Simulation summary

crystal, space group, system, functional, remark, electron work function [eV]
LiIrF6, "R-3, No. 148", "(10-10) surface plane, 4.5 Å thick film", DFT (PBEsol), -, 7.43
Be4B, "P4/nmm, No. 129", "(100) surface plane, 10.0 Å thick film", r2SCAN+D3(BJ), -, 4.84
IrGaAl4, "I4_1/amd, No. 141", "(010) surface plane, 4.2 Å thick film", DFT (r2SCAN), -, 4.47
Ti4In, Immm, "(010) surface, 3.9 Å film", DFT (r2SCAN), -, 3.61
HfFePtAl, "F-43m, No. 216", "(110) surface plane, 6.6 Å thick film", DFT (r2SCAN), -, 4.44
TaRuO4, "I4_1md, No. 109", "(110) surface plane, 9.6 Å thick film", DFT (PBEsol), doubtful, 6.23
CsMo3Te3, "P6_3/m, No. 176", "(0001) surface plane, 11.4 Å thick film", MS-PBEl, -, 4.06
Zr3GaN, "Cmcm, No. 63", "(110) surface plane, 6.4 Å thick film", r2SCAN+D3(BJ)-ATM, -, 3.40
TaSnSe2, P63/mmc, "(11-20) surface, 6.8 Å film", DFT (PBEsol), -, 4.35
MnSbTe, P21/c, "(001) surface, 8.9 Å film", WC, doubtful, 4.63
HfNb2Ge, -, "(001) film, about 8 Å thick (on the ordered crystal's own axes), with Zr for the outermost Nb", DFT (PBEsol), -, 3.98
PdSeS, "P3m1, No. 156", "sheet, thickness of 2 layers", DFT-LDA, doubtful, 4.79
GdPt2In, "P6_3/mmc, No. 194", "(10-10) surface plane, 3.9 Å thick film", HISS, doubtful, 3.63
Hf4AlC2Te, "P-6m2, No. 187", "(11-20) surface plane, 6.7 Å thick film", DFT (r2SCAN), -, 3.64
ZrAg2In, "P4mm, No. 99", "(110) surface plane, 4.5 Å thick film", DFT-LDA, -, 4.22
Hf3P, "Cmcm, No. 63", "(010) surface plane, 5.1 Å thick film", SOGGA, -, 4.04
Ni5GaSe2, -, "neutral Se vacancy in a sheet, 32-atom cell", DFT (r2SCAN), doubtful, 5.05
La2HfZrPt2, Ibam, "(001) surface, 7.0 Å film", DFT (r2SCAN), -, 3.07
Zr4NiZn3, "P4/mmm, No. 123", "(110) surface plane, 4.6 Å thick film", DFT (r2SCAN), -, 3.81
CaLa2Ir, -, "(11-20) film, ≈8-Å-thick layer with the outermost Ca substituted by Sr, indices in the ordered crystal's lattice basis", DFT (r2SCAN), -, 2.76
Sc2FeSi2, "C2/m, No. 12", "(010) surface plane, 7.9 Å thick film", DFT (PBEsol), -, 4.13
AgAl5, "P-3m1, No. 164", "(10-10) surface plane, 7.4 Å thick film", DFT (PBEsol), -, 4.23
PdCu, "R-3m, No. 166", "(11-20) surface plane, 9.4 Å thick film", HISS, -, 4.67
Ni6SbTe2, "I4mm, No. 107", "(100) surface plane, 3.8 Å thick film", hybrid DFT (HSE06), -, 4.61
BaPt2Zn4, -, "(100) film, ≈8-Å-thick layer with the outermost Zn substituted by Mg, indices in the ordered crystal's lattice basis", DFT (PBEsol), -, 3.47
WMo4Si3, I4/mcm, "(101) surface, 8.7 Å film", r2SCAN+SOC, -, 4.44
TiPd4, "I4/m, No. 87", "(001) surface plane, 5.8 Å thick film", r2SCAN+SOC, -, 4.42
Mn2Fe3Co2, -, "(110) film, thickness t ≈ 11 Å (ordered-cell indices)", DFT (r2SCAN), doubtful: the cell isn't fully relaxed, 4.43
ScZrZn2, -, "(010) film, film thickness ~14 Å, {110}-oriented with respect to the parent cubic axes, Lu in place of the outermost Sc", hybrid DFT (HSE06), -, 3.89
BaMgPt2Al, I-4m2, "(100) surface, 6.4 Å film", MVS, -, 3.45
Pd3In2Sb, "Cmcm, No. 63", "(110) surface plane, 12.2 Å thick film", DFT-LDA, -, 4.57
CaMnAsH, "P4/nmm, No. 129", "(100) surface plane, 5.7 Å thick film", DFT (PBEsol), -, 3.20